DFT results

SrNb$_{7}$O$_{9}$ (P4/mmm, #123)
functional: r²SCAN
average interband ε₂ between 800 and 2500 nm: 18

TiFe$_{6}$Ga (Cmmm, #65)
functional: r²SCAN
average interband ε₂ between 800 and 2500 nm: 45